Computed values

formula, space group, functional, decomposition energy for loss of solid SiO2 [eV per formula unit of SiO₂]
NaYbSiO4, Pnma, r2SCAN meta-GGA, 0.99